Calculated properties

Calculations on Zr_Si at a triple Shockley stacking fault (3SSF) of type (5,3) on (0001) in CSi in P63mc, hexagonal (polytype 4H, Zhdanov numbers along the outward normal of the Si face, net charge 0) with HSE06 on r2SCAN geometries (VASP) (remark: not checked against measurements) yield a segregation energy at the site closest to the fault plane (relative to the bulk cubic site, negative if bound) of 0.215 eV and a minimum segregation energy over sites near the fault (with respect to the cubic site in the bulk, negative for attraction) of 0.014 eV.